1T-HfTe₂, Mg on the Hf site, 11.1% Mg by HSE12 → density of states within about 0.4 eV of the Fermi level 0.237 states/eV per atom